{"formula": "intermetallic Zr₃Zn₂Ga", "sg": "No. 65", "xc": "r2SCAN", "quadrupole coupling size (Ga) [MHz]": 19.8, "highest NQR line (Ga) [MHz]": 9.91}
{"formula": "K₂BiMoO₄(PO₄)", "sg": "No. 73", "xc": "r2SCAN", "quadrupole coupling size (Bi) [MHz]": 49.7, "highest NQR line (Bi) [MHz]": 8.19, "field gradient Vzz (Mo) [×10²¹ V/m²]": 2.99, "field gradient's asymmetry (Mo)": 0.74, "quadrupole coupling size (Mo) [MHz]": 1.59, "highest NQR line (Mo) [MHz]": 0.439}
{"formula": "BaNi2Cu", "sg": "R3m", "xc": "r2SCAN", "quadrupole coupling size (Cu) [MHz]": 37.7, "highest NQR line (Cu) [MHz]": 18.8}
{"formula": "LaNiRhGa", "sg": "R3m", "xc": "r2SCAN", "quadrupole coupling size (Ni) [MHz]": 18.5, "highest NQR line (Ni) [MHz]": 9.25, "field gradient Vzz (Rh) [×10²¹ V/m²]": 10.8, "field gradient's asymmetry (Rh)": 0.00, "field gradient Vzz (Ga) [×10²¹ V/m²]": 10.9, "field gradient's asymmetry (Ga)": 0.00}
{"formula": "MnTcO₄F", "sg": "No. 12", "xc": "r2SCAN+U", "quadrupole coupling size (Tc) [MHz]": 2.38, "highest NQR line (Tc) [MHz]": 0.375, "field gradient Vzz (F) [×10²¹ V/m²]": 4.63, "field gradient's asymmetry (F)": 0.99}
{"formula": "scandium beryllium boride (ScBeB₄)", "sg": "No. 55", "xc": "r2SCAN", "quadrupole coupling size (Be) [MHz]": 0.057, "highest NQR line (Be) [MHz]": 0.030}
{"formula": "RbLiNp2Se4", "sg": "Cmcm", "xc": "r2SCAN+rVV10", "quadrupole coupling size (Li) [MHz]": 0.056, "highest NQR line (Li) [MHz]": 0.028}
{"formula": "MgCrSF5", "sg": "P-1", "xc": "r2SCAN+U", "quadrupole coupling size (S) [MHz]": 39.2, "highest NQR line (S) [MHz]": 20.4}
{"formula": "titanium palladium antimonide (Ti₂Pd₉Sb)", "sg": "No. 123", "xc": "r2SCAN", "quadrupole coupling size (Sb) [MHz]": 42.9, "highest NQR line (Sb) [MHz]": 12.9}
{"formula": "Na2CdSiO4", "sg": "I-4", "xc": "r2SCAN", "quadrupole coupling size (O) [MHz]": 3.36, "highest NQR line (O) [MHz]": 0.941}
{"formula": "strontium rhodium indium germanide (SrRh₂InGe)", "sg": "No. 129", "xc": "r2SCAN", "quadrupole coupling size (In) [MHz]": 66.1, "highest NQR line (In) [MHz]": 11.0, "field gradient Vzz (Ge) [×10²¹ V/m²]": -6.18, "field gradient's asymmetry (Ge)": 0.00, "quadrupole coupling size (Ge) [MHz]": 29.3, "highest NQR line (Ge) [MHz]": 4.88}
{"formula": "strontium indium arsenide (SrIn₂As)", "sg": "No. 38", "xc": "r2SCAN+rVV10", "quadrupole coupling size (As) [MHz]": 119, "highest NQR line (As) [MHz]": 65.7}